Calculated properties

C in place of O close to the boundary between an amorphous Al2O3 film and the underlying bixbyite-structure In2O3(001), 0.4 Å deep in a-Al2O3, measured from interface 1 by TASK (remark: one site in one model; one charge is only metastable; includes a wider rearrangement of the stack; the same calculation in HSE06 missed its lab check) -> position of the +1/0 defect level above the bixbyite In2O3 valence band maximum 2.88 eV